Calculated properties

We ran r2SCAN on the recoil ejection of Cl from the surface of Cl/W(110) at a coverage of 3.5 atoms/nm² (Cl recoil perpendicular to and away from the surface, outermost site, 3 Cl–W surface bonds, cell area 0.85 nm², 0 K) and found that its mean length of its Cl-W bonds to the surface (before the kick) is 2.56 Å, its net Bader charge of the kicked chlorine atom prior to recoil is -0.60 e and its average Bader charge on the bonded W neighbours prior to recoil is 0.13 e.